First-principles data

crystal; space group; system; functional; remark; result
Mo(CH3)Cl4* → MoCl4* + CH3* on Mo(321); -; -; harmonic transition-state theory on RPBE//rev-vdW-DF2; only an estimate, as no saddle converged; "log₁₀ of the forward rate constant k_f (s⁻¹) at 200 °C 6.4; log₁₀ of the forward rate constant k_f (s⁻¹) at 300 °C 7.5; log₁₀ of the forward rate constant k_f (s⁻¹) at 400 °C 8.3; log10 of the reverse rate coefficient in s⁻¹ per surface site at 300 °C, for unit coverages of the reacting species -1.7"
an isolated pair of neutral Ti and Pt atoms; -; lowest electronic state found, relative to the separate atoms; scalar-relativistic MP2; not checked against measurements; "interatomic potential energy U(r) at r = 0.8 Å 396.8 eV; interatomic potential energy U(r) at r = 0.9 Å 233.0 eV"
amorphous InGaZnO4 (cooled at 3 K/ps); -; "Ga atom (neighbours O at 1.79, 1.88 and 1.89 Å; nearest metal Zn at 2.99 Å; 1.79 Å from the defect) with the most spin in its sphere at an O vacancy (charge +1; the missing O was bonded to 2 Ga and 2 Zn; nearest metals Ga at 1.8 Å, Zn at 2.0 Å, Zn at 2.3 Å, Ga at 2.4 Å and Ga at 3.6 Å)"; LAK on r2SCAN geometries; "not checked against measurements; a learned potential made the glass; the isotropic part lacks core polarization; this form is never the stable one in HSE06"; "isotropic ⁶⁹Ga hyperfine interaction A_iso 1353 MHz; ⁶⁹Ga principal hyperfine coupling (smallest in magnitude) 1287 MHz; intermediate-magnitude ⁶⁹Ga A-tensor principal component 1290 MHz; principal ⁶⁹Ga HFCC (largest in magnitude) 1482 MHz"
the reaction TiCpCl3* → TiCl3* + (Cp)* on Si-terminated C54-TiSi2(111); -; -; rev-vdW-DF2; DFT didn't follow the whole path; "Ti–C distance in the transition state, breaking bond 2.90 Å; rigid-slab imaginary frequency at the first-order saddle point, given as a positive number 75 cm⁻¹; q_Bader(ads) at the TS -0.82 e; zero-point vibrational energy correction to the forward reaction barrier -0.07 eV"
ethylenediamine-assisted hydrolysis of the Si–O bond in SiF3-OSiH3 (SiO2 cluster model) in aqueous solution; -; 3 additional explicit waters, etchant concentration 1 mol/L, associative mechanism, alternative to the lowest-energy path located; PBE0-D3(BJ)/SMD//B3LYP-D4; "this method missed its lab check; rough, as a constrained structure stands in for a saddle"; maximum Gibbs energy rise from the reactants or any minimum to a later transition state at 25 °C 45.8 kJ mol⁻¹
gas-phase dissociation MoO2Cl(OEt) → MoO2Cl + OEt; -; -; CCSD(T)//ωB97X-D3(BJ); "not checked against measurements; some of this molecule's thresholds have a large triples correction; a structure keeps a stray imaginary mode"; bond dissociation energy at 0 K 4.28 eV
S on the Al site at the coincidence interface between RuAl(110) and N-terminated TiN(111); -; on the most strongly compressed Al site, 1.64 nm²/solute, 13:21 matched surface cells, rotated 11.3°, TiN strained by 1.7%/-1.2%; DFT-r2SCAN; "not checked against measurements; an idealized interface, with no sites tried inside the TiN"; bulk-to-segregation-site energy difference for the solute, substitutional in bulk RuAl as reference (negative = exothermic segregation) 0.02 eV
Mo(NH2)Cp2 adsorbed on Mo/N-terminated β-Mo2N(001); -; -; rev-vdW-DF2; this method missed its lab check; formation energy relative to Mo(s), CH4(g), NH3(g) and H2(g) 8.13 eV
Ta_Hf in free-standing monolayer 1T-HfS2; -; -; r2SCAN+rVV10; "a lower bound, as the guest's own compounds aren't counted; not checked against measurements"; "E_f (q = 0, Hf-rich, μ_Ta = μ(bcc Ta)) 2.43 eV; E_f (q = 0, S-rich, μ_Ta = μ(bcc Ta)) -2.78 eV"
(2×1) phase of H-covered Ge(001); -; "band of the scissor of GeH2 bonded to two Ge (2 modes per cell) at the reacting site before the step H* + H* → H2(g) (with both atoms from the first of two neighbouring top atoms that aren't dimerised (GeH-H and GeH-H); each site atom also has an outer H), cell area 2.6 nm²"; r2SCAN+rVV10; -; "harmonic vibrational frequency of the band's lowest mode 834 cm⁻¹; highest harmonic normal-mode frequency within the band 849 cm⁻¹; harmonic wavenumber for polarization perpendicular to the surface 849 cm⁻¹; ω_harm (E ∥ surface) 834 cm⁻¹"
Al7BN8; Cm; Na_i, alloy with an ordered atomic arrangement; DFT-r2SCAN; -; "minimum Na–N interatomic distance in charge state +1 2.02 Å; minimum Na–B interatomic distance in charge state 0 2.00 Å"
complex of one oxygen vacancy and 2 hydrogen atoms near the a-HfO2/a-InGa3Zn2O8 interface; -; d_int = 1.4 Å (in a-InGa3Zn2O8, from interface #1); DFT-r2SCAN; "one site in one model; one charge is only metastable; the glass itself may hold the carrier; the passivant doesn't stay bonded at the defect; includes a wider rearrangement of the stack; the same calculation in HSE06 missed its lab check"; E(+4/+2) − E_V, with E_V of amorphous InGa3Zn2O8 2.28 eV
gas-phase dissociative ionization e⁻ + AsMe2Ph → AsMe2⁺ + Ph + 2 e⁻; -; -; B2GP-PLYP-D3(BJ)//ωB97X-D3(BJ); not checked against measurements; thermodynamic energy threshold E_thr at 0 K 11.10 eV
a-InZnO (In:Zn = 1:3); -; "Zn atom (bonded to 4 O; 3.27 Å from the defect) at an O vacancy (charge 0; the missing O was bonded to 2 In and 2 Zn; nearest metals In at 1.4 Å, Zn at 2.1 Å, In at 2.7 Å, Zn at 3.2 Å and Zn at 3.3 Å)"; DFT-r2SCAN; "not checked against measurements; a learned potential made the glass; includes a lasting rearrangement of the glass; with the core hole its sign may differ"; "initial-state contribution to the Zn 1s binding energy shift from the average over Zn atoms in the defect-free film 0.44 eV; ΔE_B(Zn 1s, initial state) with respect to the same site in the defect-free cell 0.24 eV"
gas-phase DEA reaction SiF2ClI + e⁻ → SiFClI + F⁻; -; -; r2SCAN-D4//ωB97X-D3(BJ); not checked against measurements; thermodynamic energy threshold E_thr at 0 K 3.14 eV
gas-phase reaction ZrCp2Me2 + HF → ZrCp2MeF + CH4; -; -; transition-state theory on ωB97M-V//PBE0-D3(BJ); "not checked against measurements; the reactants first form a complex; the barrier from the reactants' complex may be much higher"; "log10 of the pseudo-first-order rate constant in s⁻¹ at 100 Pa of co-reactant and 200 °C 3.1; log10 of the pseudo-first-order rate constant in s⁻¹ at 100 Pa of co-reactant and 300 °C 3.0; log10 of the pseudo-first-order rate constant in s⁻¹ at 100 Pa of co-reactant and 400 °C 2.9"
shorted metal-ferroelectric-metal structure of Pca2_1 ZrO2(001) with C-terminated TaC(111) as top and bottom electrodes; -; abrupt-interface monodomain model, film of 8 cation planes numbered in the direction P points, TaC (rock salt) epitaxially strained to the film, P vs. cubic fluorite; r2SCAN+rVV10; "not checked against measurements; an electrode reconstructed"; "cation–anion polar displacement along the film normal in cation plane 2 0.29 Å; cation–anion polar displacement along the film normal in cation plane 3 0.32 Å; cation–anion polar displacement along the film normal in cation plane 4 0.32 Å; cation–anion polar displacement along the film normal in cation plane 5 0.33 Å; cation–anion polar displacement along the film normal in cation plane 6 0.33 Å; cation–anion polar displacement along the film normal in cation plane 7 0.32 Å"
gas-phase protolysis TiCpCl3 + CH3OH → Ti(CH3O)CpCl2 + HCl; -; -; transition-state theory with Eckart tunneling on PW6B95-D3(BJ)//ωB97X-D3(BJ); the same calculation in ωB97M-V missed its lab check on rates; "base-10 logarithm of the limiting high-pressure rate constant k_∞ in cm³ molecule⁻¹ s⁻¹ at 100 °C -20.8; base-10 logarithm of the limiting high-pressure rate constant k_∞ in cm³ molecule⁻¹ s⁻¹ at 200 °C -19.7; base-10 logarithm of the limiting high-pressure rate constant k_∞ in cm³ molecule⁻¹ s⁻¹ at 300 °C -18.9; base-10 logarithm of the limiting high-pressure rate constant k_∞ in cm³ molecule⁻¹ s⁻¹ at 400 °C -18.4"
alpha-beryllia; -; H_O, charge state -1, off-site H (interstitial–vacancy-like), free-carrier scattering neglected, defect concentration 1×10²⁰ cm⁻³, directionally averaged; PBEsol (partly with r2SCAN force constants) + T-matrix and Boltzmann transport; "the same calculation in r2SCAN missed its lab check on dopants that give free carriers; the defect's scattering is probably a little low"; "relative decrease in lattice thermal conductivity κ_L at 300 K 54 %; additional thermal resistivity at 300 K 3.2 m K/kW"
gamma-TiCu; P4/nmm; cell and coordinates from the r²SCAN meta-GGA; r2SCAN + Boltzmann transport with a constant relaxation time; "this method missed its lab check on Hall coefficients for a constant mean free path; a component's sign depends on the scattering that is assumed"; "normal Hall coefficient at 295 K (low field along a, negative for n-type conduction) -0.319 ×10⁻¹⁰ m³/C; low-field ordinary Hall coeff. (295 K, B ∥ c, n-type negative) 0.708 ×10⁻¹⁰ m³/C; 295 K ordinary Hall coeff. (low field, avg. over directions, − for electrons, + for holes) 0.023 ×10⁻¹⁰ m³/C"
gas-phase dissociative electron attachment e⁻ + SnH2(iPr) → SnH2⁻ + iPr; -; -; PBE0-D3(BJ)//ωB97X-D3(BJ); not checked against measurements; thermodynamic energy threshold E_thr at 0 K 0.16 eV
a-HfO2 with a surface OH coverage of 6.7 per nm²; -; "reaction O-H* + HfCl4 → O-HfCl3* + HCl at a full inhibitor layer of pyrrole (bound by pyrrole + OH* → C4H4N* + H2O; 3.3 per nm²), less one molecule per cell,, surface cell area 1.19 nm², p = 10 Pa"; transition-state theory on HSE06-D3(BJ)//r2SCAN+rVV10; "not checked against measurements; one patch of a glass that a learned potential made; with estimated vibrations"; "log10 of the net rate per site in s⁻¹ at 150 °C, ignoring competing reactions -4.5; log10 of the net rate per site in s⁻¹ at 250 °C, ignoring competing reactions -1.1; log10 of the net rate per site in s⁻¹ at 350 °C, ignoring competing reactions 1.2"
amorphous Si3N4 with 4.3 NH2 and 4.3 NH per nm²; -; "reaction [C2H3O2]* + MoO2Br2 → Br* + [C2H3O2]MoO2Br at a full inhibitor layer of acetic acid (bound by AcOH + NH2* → C2H3O2* + NH3; 4.3 per nm²), 1.16 nm² cell"; rev-vdW-DF2//r2SCAN+rVV10; "not checked against measurements; from a constrained structure, not a true saddle; its edge-sharing tetrahedra may be unusually reactive; one patch of a glass that a learned potential made; the slab has a lower form"; "energy of the transition state with respect to the separated reactants 1.54 eV; surface reaction barrier starting from the adsorbed state 2.28 eV"
the aqueous cleavage of the Si-O bond of Si(OH)3-OSi(OH)3 (a cluster model of SiO2) by HF2⁻; -; 4 further explicit waters, etchant at 1 mol/L, associative path; LC-ωPBE-D3(BJ)/SMD//B3LYP-D4; this method missed its lab check; "Gibbs free energy of the reactant complex relative to the separated reactants at 25 °C -5.3 kJ mol⁻¹; Gibbs free energy change at 25 °C from the separated reactants to transition state 1 (Si-F bond-forming step) 39.2 kJ mol⁻¹; ΔG_IM relative to the sum of the isolated reactants (adduct intermediate, T = 25 °C) 17.9 kJ mol⁻¹; Gibbs free energy of TS2 (Si–O bond cleavage with H transfer) relative to the separated reactants at 25 °C 34.1 kJ mol⁻¹; product-complex free energy at 25 °C, referenced to the free reactants -2.5 kJ mol⁻¹"
amorphous In-Ga-Zn oxide (In:Ga:Zn = 1:3:6); -; O atom (bonded to 4 Zn at 1.91 to 1.99 Å), defect-free, quenched sample 1; HSE06 on r2SCAN geometries; "such values missed their lab check; a learned potential made the glass"; C_Q(¹⁷O) 2.78 MHz
CH3-functionalized a-SiO2 with 4.1 Si-CH3 sites per nm²; -; "surface C atom (bonded to 3 H, and to C of the adsorbate; 1.6 Å above the adsorbate-free surface's top heavy atom) beside reacted EtCOOH (turned into C4H9O2 (with CH3 from the slab, on Si)), θ = 0.69 nm⁻²"; r2SCAN on r2SCAN+rVV10 geometries; "one small patch, and a learned potential made the glass; other products may be lower"; "Bader atomic charge q(C) in the electronic ground state 0.02 e; Bader charge of C with the core hole (hole charge included) -1.13 e"
TiBr4 adsorbed on bare TiN(100); -; coverage 0.86 per nm², intact; rev-vdW-DF2; -; shortest interfacial Ti-N bond, adsorbate Ti to substrate N 1.96 Å
(2×1)-reconstructed Si0.5Ge0.5(100) surface with each dimer atom capped by a single H; -; band of the Ge-H stretch of GeH bonded to Ge and two Si (one mode per cell) at the reacting site before the step Si-H* + HfCl4 → Si-HfCl3* + HCl, cell area 1.2 nm²; DFT-PBEsol; "not checked against measurements; one random arrangement of the alloy"; infrared band strength per cell for out-of-plane polarisation 22 km/mol
glassy In2O3; -; "O atom (neighbours In at 2.08 Å (which has 5 O), In at 2.15 Å (6 O), In at 2.15 Å (6 O); 3.3 Å from the defect) at an O vacancy holding one H (charge +1; as H on metal; the missing O was bonded to 3 In; nearest metals In at 2.3 Å, In at 2.7 Å, In at 2.8 Å, In at 2.8 Å and In at 3.6 Å)"; HSE06 on r2SCAN geometries; "such values missed their lab check; a learned potential made the glass"; "C_Q(¹⁷O) 5.87 MHz; electric-field-gradient (EFG) asymmetry η 0.35"
cerium dioxide; Fm-3m; fluorite phase, (111)[11-2] shear deformation with the remaining strain components free to relax; DFT-r2SCAN; past the first instability in r2SCAN; "lowest Christoffel eigenvalue ρv² over all propagation directions at 21% shear strain 19.4 GPa; lowest Christoffel eigenvalue ρv² over all propagation directions at 24.5% shear strain 6.2 GPa; lowest Christoffel eigenvalue ρv² over all propagation directions at 28% shear strain -11.8 GPa"
gas-phase reaction ZnCl2(OMe2) → ZnCl2 + Me2O; -; -; a collision-limit estimate on ωB97M-V//PBE0-D3(BJ); not checked against measurements; "maximum possible log10 k∞ at 200 °C, k∞ in s⁻¹ 9.3; maximum possible log10 k∞ at 300 °C, k∞ in s⁻¹ 10.6; maximum possible log10 k∞ at 400 °C, k∞ in s⁻¹ 11.5"
otherwise clean Si(001)-2×1; -; band of the Ge-H stretch of GeH bonded to Ge and two Si (2 modes per cell) at the reacting site before the step H* + H* → H2(g) (at the two atoms of one dimer (Ge-H and Ge-H)), 2.4 nm² cell; r2SCAN+rVV10; -; "mean bond distance of the stretching bonds 1.537 Å; Cartesian harmonic force constant k coupling the two atoms along their bond 15.3 eV/Å²"